Simulation summary

## bare tetragonal SrTiO3(001), SrO-ended, ordered monolayer of the amine C18H39N (R-NH2 → RNH2*, R = octadecyl), 4.95 molecules per square nanometre, with 3 in the computational cell
rev-vdW-DF2 results
remark: this kind of calculation missed its lab check; such tilts were far too large
average tail tilt angle from the surface normal: 32.7 deg

## hexagonal La₂O₃, clean (0001) surface, ordered monolayer of the amine C12H27N (R-NH2 → RNH2*, R = dodecyl), 4.99 molecules per square nanometre, with 2 in the computational cell
rev-vdW-DF2 results
remark: this kind of calculation missed its lab check; such tilts were far too large
average tail tilt angle from the surface normal: 41 deg

## bare Pd(111), ordered monolayer of the amine C6H7N (R-NH2 → RNH2*, R = phenyl), 4.36 molecules per nm², 2 per cell
rev-vdW-DF2 results
remark: this kind of calculation missed its lab check; r2SCAN+rVV10's magnetism here may be an artefact; such tilts were far too large; not every molecule is bonded to the surface
average tail tilt angle from the surface normal: 43.5 deg

## bare Al(111), ordered monolayer of the amine C6H7N (R-NH2 → RNH2*, R = phenyl), 4.84 molecules per nm², 2 per cell
rev-vdW-DF2 results
remark: this kind of calculation missed its lab check; such tilts were far too large; not every molecule is bonded to the surface
average tail tilt angle from the surface normal: 28 deg

## clean TiC(100), ordered monolayer of the phosphonic acid C8H19O3P (R-PO(OH)2 → RPO3H* + ½ H2, R = octyl), 4.29 molecules per square nanometre, with 2 in the computational cell
rev-vdW-DF2 results
remark: this kind of calculation missed its lab check; such tilts were far too large
average tail tilt angle from the surface normal: 43.5 deg

## hydroxylated rutile SnO2(110), with 4.7 terminal OH and 4.7 bridging OH per nm², ordered monolayer of the silanetriol C10H7F17O3Si (O-H* + R-Si(OH)3 → O-Si(OH)2R* + H2O, R = 1H,1H,2H,2H-perfluorodecyl), 3.11 molecules per square nanometre, with 2 in the computational cell
rev-vdW-DF2 results
remark: this kind of calculation missed its lab check; sensitive to the slab's thickness; such tilts were far too large; the silanes aren't cross-linked
average tail tilt angle from the surface normal: 37.5 deg

## bare β-Ga₂O₃(010), ordered monolayer of the carboxylic acid C9H18O2 (R-COOH → RCOO* + H*, R = octyl, H* on a surface anion), 4.37 molecules per square nanometre, with 3 in the computational cell
rev-vdW-DF2 results
remark: this kind of calculation missed its lab check; such tilts were far too large
average tail tilt angle from the surface normal: 41.3 deg

## bare Pt(111), ordered monolayer of the alkyne C8H6 (R-C≡CH → RCC* + ½ H2, R = phenyl), 5 molecules per nm², 2 per cell
rev-vdW-DF2 results
remark: this kind of calculation missed its lab check; such tilts were far too large; includes a rearrangement of the surface
average tail tilt angle from the surface normal: 14.5 deg

## bare θ-TaN(0001), ending in Ta, ordered monolayer of the carboxylic acid C11H5F17O2 (R-COOH → RCOO* + ½ H2, R = 1H,1H,2H,2H-perfluorodecyl), 3.84 molecules per nm², 2 per cell
rev-vdW-DF2 results
remark: this kind of calculation missed its lab check; such tilts were far too large; a carboxylate has bent over, and binds through its carbon too
average tail tilt angle from the surface normal: 18 deg

## bare Ta(110), ordered monolayer of the carboxylic acid C7H6O2 (R-COOH → RCOO* + ½ H2, R = phenyl), 4.35 molecules per nm², 2 per cell
rev-vdW-DF2 results
remark: this kind of calculation missed its lab check; such tilts were far too large; a carboxylate has bent over, and binds through its carbon too
average tail tilt angle from the surface normal: 20 deg

## clean NiAl(110), ordered monolayer of the thiol C11H24OS (R-SH → RS* + ½ H2, R = 11-hydroxyundecyl), 3.46 molecules per square nanometre, with 2 in the computational cell
rev-vdW-DF2 results
remark: this kind of calculation missed its lab check; such tilts were far too large
average tail tilt angle from the surface normal: 54 deg

## clean (001) surface of monoclinic ZrO₂, ordered monolayer of the amine C18H39N (R-NH2 → RNH2*, R = octadecyl), 2.48 molecules per square nanometre, with 2 in the computational cell
rev-vdW-DF2 results
remark: this kind of calculation missed its lab check; such tilts were far too large; includes a rearrangement of the surface
average tail tilt angle from the surface normal: 62.5 deg

## bare α-Al2O3(1-102), ordered monolayer of the phosphonic acid C10H6F17O3P (R-PO(OH)2 → RPO3H* + H*, R = 1H,1H,2H,2H-perfluorodecyl, H* on a surface anion), 2.74 molecules per nm², 2 per cell
rev-vdW-DF2 results
remark: this kind of calculation missed its lab check; such tilts were far too large; protons moved, so the layer isn't quite the equation's product
average tail tilt angle from the surface normal: 45.5 deg

## clean AlN(101̄0), ordered monolayer of the phosphonic acid C10H6F17O3P (R-PO(OH)2 → RPO3H* + H*, R = 1H,1H,2H,2H-perfluorodecyl, H* on a surface anion), 2.59 molecules per square nanometre, with 2 in the computational cell
rev-vdW-DF2 results
remark: this kind of calculation missed its lab check; such tilts were far too large; protons moved, so the layer isn't quite the equation's product
average tail tilt angle from the surface normal: 50.5 deg

## unmodified titanium (0001), ordered monolayer of the amine C4H11N (R-NH2 → RNH2*, R = butyl), 5.39 molecules per square nanometre, with 2 in the computational cell
rev-vdW-DF2 results
remark: this kind of calculation missed its lab check; r2SCAN+rVV10's magnetism here may be an artefact; such tilts were far too large; without spin, though the layer may be magnetic
average tail tilt angle from the surface normal: 4.5 deg

## bare Ir(111), ordered monolayer of the phosphonic acid C11H25O4P (R-PO(OH)2 → RPO3H* + ½ H2, R = 11-hydroxyundecyl), 4.49 molecules per nm², 2 per cell
rev-vdW-DF2 results
remark: this kind of calculation missed its lab check; such tilts were far too large
average tail tilt angle from the surface normal: 36 deg

## unmodified ruthenium (0001), ordered monolayer of the amine C18H39N (R-NH2 → RNH2*, R = octadecyl), 4.54 molecules per square nanometre, with 2 in the computational cell
rev-vdW-DF2 results
remark: this kind of calculation missed its lab check; such tilts were far too large
average tail tilt angle from the surface normal: 38.5 deg

## clean TiN(100), ordered monolayer of the phosphonic acid C6H2F5O3P (R-PO(OH)2 → RPO3H* + ½ H2, R = pentafluorophenyl), 3.74 molecules per square nanometre, with 2 in the computational cell
rev-vdW-DF2 results
remark: this kind of calculation missed its lab check; such tilts were far too large
average tail tilt angle from the surface normal: 48 deg

## bare Ag(111), ordered monolayer of the alkyne C6H10 (R-C≡CH → RCC* + ½ H2, R = butyl), 5.56 molecules per nm², 2 per cell
rev-vdW-DF2 results
remark: this kind of calculation missed its lab check; such tilts were far too large
average tail tilt angle from the surface normal: 7.5 deg